{"formula": "aqueous oxidation of the Si-Ge bond of Si(OH)2-Ge on an edge of a ten-atom cage cut from silicon and capped with H, as on a (100) face, with Si elsewhere (a cluster model of SiGe) by HO2⁻", "case": "3 additional explicit water molecules, 1 M etchant, stepwise oxidation", "xc": "B3LYP-D4/C-PCM", "remark": "this method missed its lab check; ωB97M-V's barriers for Ge and SiGe are far above those from measured etch rates", "rise in G at 25 °C evaluated between the same two points as the ωB97M-V barrier [kJ mol⁻¹]": 52.2}
{"formula": "monoclinic HfO2", "case": "Lu–Ta complex (Lu_Hf–Ta_Hf), charge +1, spin 1/2, about C1 symmetry, nucleus: Ta with 7 O at 1.91 to 2.21 Å, part of the defect, 3.71 Å from the atom with the most spin", "xc": "HSE06", "remark": "transition-metal guests' couplings missed their lab check; the PAW potential made test molecules' isotropic parts too large; the isotropic part lacks core polarization; in a test radical the isotropic part was over 25% off the all-electron value", "tantalum-181 hyperfine A-tensor principal value closest to zero [MHz]": -2.72, "tantalum-181 hyperfine A-tensor principal value of intermediate magnitude [MHz]": -3.10, "principal ¹⁸¹Ta hyperfine coupling constant (largest in magnitude) [MHz]": -3.37}
{"formula": "clean, distorted cubic TaN(100) surface", "case": "intact adsorbed B2H6, adsorbate coverage of 0.65 per nm²", "xc": "r2SCAN on r2SCAN+rVV10 geometries", "remark": "the thin slab distorts; the surface is metastable, as it has a lower form; at best metastable, as a reacted form is lower", "work function after adsorption [eV]": 3.17}
{"formula": "reaction Co(acac)2* → Co(CH3C(O)CHC(CH2)O)(acac)* + H* on Co/Si-terminated CoSi(100) precovered with 1.9 acac per nm²", "case": "1.56 nm² cell, acac: acetylacetonate", "xc": "harmonic transition-state theory on rev-vdW-DF2", "remark": "this method missed its lab check on clean surfaces' barriers; any barrier to entering the layer is left out; may be too fast, as any rise to the separated fragments isn't counted", "log10 of the reactive sticking coefficient at 300 °C, neglecting site blocking by the layer": -8.4}
{"formula": "an adlayer of atomic P on Al/Ru-terminated RuAl(110)", "case": "1.01 nm² cell", "xc": "rev-vdW-DF2", "remark": "at best metastable in rev-vdW-DF2", "Φ(θ = 16.8 nm⁻²) [eV]": 4.69, "layer-averaged Bader charge of the adsorbates at a surface density of 16.8 nm⁻² [e]": -0.16}
{"formula": "interstitial-type H defect near the boundary of non-crystalline Y2O3 on non-crystalline SiO2", "case": "3.8 Å inside a-Y2O3 from interface 1, coordinated by 1 O (q = +2) or 3 Y (q = -1), EF = EV of a-Y2O3, H2 molecule reference", "xc": "HISS", "remark": "one site in one model; its depth differs with its charge; not checked against measurements", "formation energy, charge state -1 [eV]": 3.47}
{"formula": "clean Si0.25Ge0.75(001)-2×1", "case": "band of the Si-C stretch of CH3 bonded to Si (mixed with the wag of SiH2 bonded to C and Si; one mode per cell) at the reacting site after the step SiH3CH3(g) → SiH2CH3* + H* (at the two atoms of one dimer (bare Si and bare Si)), 2.5 nm² cell", "xc": "r2SCAN+rVV10", "remark": "the product may have lower forms", "average interatomic distance in the bonds that stretch [angstrom]": 1.871, "axial component of the bond's Cartesian interatomic force constant [eV/Å²]": 14.3, "contribution of the assigned motion to the band [%]": 68}
{"formula": "the reaction NiCp(NO)* + H* → Ni(NO)* + CpH* on Ni(111)", "xc": "r2SCAN+rVV10//rev-vdW-DF2", "remark": "this method puts whole depositions too far uphill; a ligand is bound by another atom than usual", "surface reaction energy ΔE, each adsorbate in its own cell [eV]": 0.68}
{"formula": "baddeleyite (ZrO2)", "case": "C–Ti complex (C_O–Ti_Zr), charge +1, spin 1/2, on the O site with 3 Zr at a mean 2.09 Å, about C1 symmetry, nucleus: Zr with 6 O at 2.04 to 2.28 Å and 1 C at 2.39 Å, 2.39 Å from the atom with the most spin", "xc": "HSE06", "remark": "this charge is never the stable one", "spin-up minus spin-down electron count in the atom's Voronoi cell [electrons]": 0.015, "atomic s spin population ρs (PAW sphere) [electrons]": 0.002, "integrated p spin density inside the atomic PAW sphere [electrons]": 0.001, "d-projected spin magnetization within the atom's PAW sphere [electrons]": 0.005, "f-electron spin density integrated over the atomic PAW sphere [electrons]": 0.001}
{"formula": "Pca2₁ HfO2:N (3.12% anion-site substitution, 1.56% of O sites vacant for charge compensation)", "case": "(001) film at -2% biaxial strain (Hf32O61N2 cell), homogeneous polar-to-reversed-polar path via tetragonal symmetry", "xc": "PBEsol", "remark": "the same calculation in r2SCAN+rVV10 missed its lab check; real films switch at far lower fields", "intrinsic coercive field for forward switching, from the steepest slope of the energy path [MV/cm]": 16.3, "Ec,int from the path's maximum slope, backward direction [MV/cm]": 13.2}
{"formula": "(2×1) Si(100) with one fluorine atom chemisorbed on each atom of the surface dimers", "case": "etch step (*Si)2SiF2 + Cl2(g) → (*Si)SiClF2 + *SiCl (Cl2 breaking the Si-Si back bond; once the site has reacted with 1 F2), periodic slab with a lateral area of 1.18 nm²", "xc": "r2SCAN+rVV10", "remark": "the molecule's second half may instead land elsewhere or escape", "dipole change Δμ per cell along the outward surface normal (adsorbed-product state minus starting surface) [e Å]": -0.05}
{"formula": "otherwise clean InN(10-10)", "case": "reaction H2(g) + Cl* → H* + HCl(g) (exchange with a surface group; the molecule's H atom bonds to the surface group's Cl atom, and the rest of the molecule stays on the surface) at a surface In atom, a neighbouring N bears H, 1.61 nm² cell", "xc": "rev-vdW-DF2//r2SCAN+rVV10", "remark": "not checked against measurements", "ΔE_ads before reaction (negative if bound) [eV]": -0.11, "ΔE_rxn from the separated reactants to the separated products [eV]": 1.20, "reaction energy excluding product desorption (separated reactants to adsorbed products) [eV]": 0.95, "desorption energy of the gas-phase product [eV]": 0.25}
{"formula": "ordered In0.25Al0.75As", "sg": "P-43m, No. 215", "case": "substitutional Zn on the Al site (Zn_Al), ordered alloy", "xc": "DD-RSH-CAM", "minimum Zn–As interatomic distance in charge state 0 [angstrom]": 2.48, "Δr(Zn) from the lattice site, q = 0 [angstrom]": 0.08, "minimum Zn–As interatomic distance in charge state -1 [angstrom]": 2.49, "Δr(Zn) from the lattice site, q = -1 [angstrom]": 0.00}
{"formula": "a-In-Zn-O (cation ratio In:Zn = 5:1)", "case": "In atom (neighbours O at 2.10, 2.17, 2.20 and 2.23 Å; H at 1.75 Å; nearest metal In at 3.02 Å; 1.75 Å from the defect) at an O vacancy holding one H (charge -1; as H on metal; the missing O was bonded to 4 In; nearest metals In at 1.9 Å, In at 2.0 Å, In at 2.3 Å, In at 2.9 Å and Zn at 3.7 Å)", "xc": "r2SCAN", "remark": "such values missed their lab check, which had only other elements; a learned potential made the glass; it may ionize in a larger cell; metals trap two of the electrons, and in HSE06 such forms are almost never as stable as charge +1", "quadrupole coupling constant C_Q of ¹¹⁵In [MHz]": -400, "η (EFG)": 0.32}
{"formula": "BeO", "sg": "P63mc, No. 186", "case": "B4 structure, fully relaxed (pure) shear in the (10-10)[-12-10] system", "xc": "r2SCAN", "remark": "on a k-mesh that may miss the band edges", "calculated Eg at 0% strain in shear [eV]": 8.53, "calculated Eg at 1.4% strain in shear [eV]": 8.53, "calculated Eg at 3.5% strain in shear [eV]": 8.45, "calculated Eg at 7% strain in shear [eV]": 8.31, "calculated Eg at 10.5% strain in shear [eV]": 8.16, "calculated Eg at 14% strain in shear [eV]": 8.01}
{"formula": "cubic BAs", "case": "C–C complex (C_As–C_As), charge 0, Cs symmetry, local vibrational mode: the 6th highest of 12 found about its light atoms, in a phonon gap", "xc": "r2SCAN", "remark": "the structure may be metastable in r2SCAN; further local modes may be missing", "kinetic energy distribution (KED) fraction for one boron atom 1.59 Å from the defect's carbon": 0.43, "fractional contribution to the mode's kinetic energy from the defect carbon atom whose nearest boron neighbour is closer": 0.15, "kinetic energy distribution (KED) fraction for one boron atom 1.81 Å from the defect's carbon": 0.10, "squared amplitude of the normalised mass-weighted eigenvector on a B atom 1.73 Å from the defect C, larger of 2 such values": 0.07, "lesser of the fractional contributions to the mode kinetic energy from the 2 B neighbours 1.73 Å away from the C of the defect": 0.07, "kinetic energy distribution (KED) fraction for one boron atom 1.63 Å from the defect's carbon": 0.07}